{"compound": "SnSi3", "space_group": "Fmm2", "system": "(010) surface, 9.6 Å film, hydrogen-capped", "method": "optB88-vdW", "CBM depth below vacuum [eV]": 3.79}